Simulation summary

Crystal; Symmetry; System; Method; Remark; Result
MeCpH adsorbed on hydroxylated α-Al2O3(0001), with 15.3 bridging OH per nm²; -; coverage 0.73 per nm², intact; RPBE-D3//r2SCAN+rVV10; not checked against measurements; adsorption energy, defined as E(adsorbate/surface) − E(surface) − E(free adsorbate) -0.70 eV
TiZrPb2O6; R3m, rhombohedral; As_Ti; DD-RSH-CAM; this method missed its lab check; "(−1/+1) CTL above the VBM 2.66 eV; (−1/+1) CTL below the CBM 1.72 eV"
silicon substituted on the zirconium site at the 180° domain wall on (100) in ferroelectric Pca2_1 ZrO2; -; with the tetragonal pattern reversed and the polar layers in register, charge 0, defect at (0, 0, 0) of the non-polar parent's cell, one defect per 51 Å² of wall; HSE06 on r2SCAN+rVV10 geometries; "not checked against measurements; the defect partly reverses its neighbours; the two domains differ here, though by symmetry they shouldn't"; energy difference between the two domains (absolute value) 0.030 eV
electron-impact ion-pair formation from gas-phase WO2(OH)2 yielding WO2(OH)⁺ and OH⁻; -; -; ωB97M-V//ωB97X-D3(BJ); not checked against measurements; thermodynamic energy threshold E_thr at 0 K 12.59 eV
process HF(g) + e⁻ → F(g) + H⁺(g) + 2e⁻; -; -; CCSD(T)//ωB97X-D3(BJ); not checked against measurements; thermodynamic energy threshold E_thr at 0 K 19.40 eV
HfO2 in the orthorhombic Pbcn structure with 3.12% Gd and 3.12% Ta substitution on the cation sublattice; -; stress-free, one quasi-random Hf30GdTaO64 cell; r2SCAN; not checked against measurements; "minimum pseudocubic lattice parameter 4.917 Å; middle pseudocubic lattice parameter 5.228 Å; maximum pseudocubic lattice parameter 5.744 Å"
*SiHCl2 → *SiCl2 + *H on C54-TiSi2(111) (Si-terminated); -; -; RPBE//rev-vdW-DF2; -; barrier height from the adsorbed reactant to the transition state 0.23 eV
reaction CO* → C* + O* on Ni-terminated δ-Ni2Si(100) (axes b < a < c); -; -; harmonic transition-state theory on optB88-vdW//rev-vdW-DF2; "the same calculation in rev-vdW-DF2 missed its lab check on barriers; the surface itself rearranges; a much lower path may exist"; "log10 of the forward rate constant in s⁻¹ at 200 °C -11.8; log10 of the forward rate constant in s⁻¹ at 300 °C -7.8; log10 of the forward rate constant in s⁻¹ at 400 °C -4.9; log10 kb (s⁻¹ per site, unit coverages) at 300 °C 5.2; log₁₀ of the surface reaction probability per collision from the gas phase at 300 °C -8.2"
wz-Al0.75Sc0.25N with Hf and compensating vacancies on 6.25% and 2.08% of the cation lattice sites, respectively; -; (0001) film at 0% biaxial strain, one quasi-random Al32Sc12Hf3N48 cell; r2SCAN+rVV10; -; "effective CN of Al 4.0; mean bond length at Al sites 1.902 Å; effective CN of Sc 4.0; mean bond length at Sc sites 2.086 Å; effective CN of Hf 4.5; mean bond length at Hf sites 2.086 Å"
HfCl4 adsorbed at the bare WC(0001) surface terminated by W atoms; -; coverage 1.14 per nm², intact; r2SCAN+rVV10; "partly dissociated, with a bond stretched by over 18%; at best metastable, as a reacted form is lower in r2SCAN+rVV10"; "adsorption-induced deformation energy of the surface 0.21 eV; E(adsorbate in adsorbed geometry) − E(relaxed free adsorbate) 2.52 eV; adsorbate-slab interaction energy, excluding deformation energies -5.31 eV; change in nonlocal dispersion energy on adsorption -0.78 eV; adsorption-induced change in zero-point energy 0.02 eV; highest harmonic ν̃ of the adsorbate 359 cm^-1"
V2B3; Cmcm, orthorhombic; -; PBEsol; not checked against measurements; "areal ballistic conductance for transport normal to the (111) plane 0.778 ×10¹⁵ S/m²; direction-averaged specific Sharvin conductance 0.748 ×10¹⁵ S/m²"
amorphous indium-zinc oxide (1:1 In:Zn); -; "O atom (bonded to 2 In and 1 Zn; to 3 In and 1 Zn without the defect; 1.60 Å from the defect) at interstitial H (charge +1; as a hydroxyl; nearest metals In at 2.3 Å, Zn at 2.5 Å, In at 2.6 Å, In at 2.6 Å and In at 2.9 Å)"; LAK on r2SCAN geometries; "such values missed their lab check; a learned potential made the glass"; C_Q(¹⁷O) -3.38 MHz
CH3C(CH2)(CH3)N adsorbed on Mo(110) precovered with 7.1 Cl per nm²; -; 1.12 nm² cell; r2SCAN+rVV10//rev-vdW-DF2; "the same calculation in rev-vdW-DF2 missed its lab check on clean surfaces; the layer rearranges into a higher form than its reference, and a lower one may exist"; "formation energy E_f with respect to gaseous CH4, NH3 and H2 2.96 eV; ΔΔE_ads vs. clean surface (positive = weaker binding) 1.58 eV"
bare CoSi2(111) slab whose topmost trilayer is Si–Co–Si; -; "surface Si atom (bonded to 3 Co and Si, and to W of the adsorbate; level with the adsorbate-free surface's top heavy atom; one of 2 alike) beside reacted W(CO)6 (split into C5O5W (on Co and Si) and CO (on Co)), coverage 0.91 per nm²"; r2SCAN ΔSCF on r2SCAN+rVV10 geometries; "its lab check passed, but had no case like this; other products may be lower"; "binding energy Eb of the silicon 2p3/2 level with respect to the Fermi energy after calibration to one experimental line 98.87 eV; Si 2p3/2 binding energy shift relative to the substrate peak -0.51 eV; Si 2p3/2 CLS in the initial-state approximation, relative to the substrate peak -0.25 eV; Si 2p3/2 final-state shift vs. the substrate line -0.26 eV"
cleavage of the ZnBr–I bond in gas-phase ZnBrI; -; -; CCSD(T)//ωB97X-D3(BJ); not checked against measurements; D_0 3.26 eV
gas-phase dissociative electron attachment e⁻ + Ir(OMe)3 → Ir(OMe)2⁻ + OCH3; -; -; r2SCAN-D4//ωB97X-D3(BJ); not checked against measurements; thermodynamic energy threshold E_thr at 0 K 1.25 eV
Si3N4; P6_3/m, hexagonal; β-Si3N4-type structure, in biaxial tension in (11-20), equal strains in the plane, free along its normal; r2SCAN; -; "volumetric strain under a biaxial strain of 12% 14.8 %; volumetric strain under a biaxial strain of 14% 17.1 %; volumetric strain under a biaxial strain of 16% 19.1 %"
O vacancy in an Mo(110)–m-HfO2(010)–Mo(110) sandwich containing 5.6 surplus O atoms per nm²; -; 9.8 Å from the electrode's outer plane at interface 1, in the monoclinic HfO2, at a site bonded to 3 Hf, 9.4×10¹³ per cm²; r2SCAN; "one site in one model; another charge is nearly as low"; "charge state of the defect when the electrode sets the Fermi level 0.00 e; change in the electrode's Bader electron count caused by the defect 0.01; nearest Hf-Hf distance spanning the vacancy 3.28 Å"
dissociation of adsorbed Al(C2H5)2 into adsorbed Al(C2H5) and C2H5 on the Al-terminated Al3Ta(110) surface; -; -; RPBE//rev-vdW-DF2; "no saddle was found on the path; the top lies below the separated reactants or products"; barrier along the proposed path, relative to the adsorbed reactant 0.10 eV
the reactant complex of the gas-phase silylation InF3 + Si2H6 → In(SiH3)F2 + SiH3F; -; singlet; ωB97M-V//ωB97X-D3(BJ); not checked against measurements; enthalpy change from the free reactants at 298 K -39.5 kJ mol⁻¹
amorphous indium-zinc oxide (1:2 In:Zn); -; O atom (bonded to 2 In and 2 Zn at 1.96 to 2.46 Å), defect-free, quenched sample 2; r2SCAN; "such values missed their lab check; a learned potential made the glass"; "C_Q(¹⁷O) 3.44 MHz; electric field gradient asymmetry parameter 0.70"
perovskite-phase BaTiO3 with Zr occupying 7 of the Ti sites in 8 formula units; -; one quasi-random cell, stress-free, space group P1, pseudocubic axes a ≤ b ≤ c; PBEsol on r2SCAN+rVV10 geometries; "not checked against measurements; its symmetry isn't settled"; "⟨Z*aa⟩ of Ti 6.25 e; ⟨Z*bb⟩ of Ti 6.25 e; mean titanium Born dynamical charge along c 6.26 e; ⟨Z*aa⟩ of O -2.98 e; ⟨Z*bb⟩ of O -2.98 e; mean oxygen Born dynamical charge along c -2.98 e"
free-standing (110) slab of tetragonal (P42/nmc) Hf0.5Zr0.5O2 with 6 cation layers; -; indexed on a 3.6 × 3.6 × 5.2 Å cell, Hf and Zr in alternate planes, with 4 H2O taken up on each face per 26 Å² cell; PBEsol on r2SCAN+rVV10 geometries; the same calculation in r2SCAN+rVV10 missed its lab check; "surface energy σ (mean of both faces, relative to the crystal and free H2O at 0 K) -1.19 J/m^2; reaction energy per H2O taken up by the bare film (negative if exothermic) -1.249 eV"
gas-phase dissociative ionization e⁻ + NiCl2(thf) → NiCl2 + THF⁺ + 2 e⁻; -; thf: tetrahydrofuran; ωB97M-V//ωB97X-D3(BJ); not checked against measurements; thermodynamic energy threshold E_thr at 0 K 10.28 eV